[HSE] an O vacancy holding one H in amorphous In-Ga-Zn oxide (In:Ga:Zn = 1:1:2), mean over 4 sites with 2 In + 2 Zn around the site (remark: a learned potential made the glass; not checked against measurements; the RPA puts such levels lower in energy; some of its traps are shallow in r2SCAN, and may ionise in a larger cell): transition level ε(+1/−1) measured down from the CBM = -0.56 eV, energy separation E_C − E_T for the +1/-1 transition, each charge state having made any downhill hop = -0.82 eV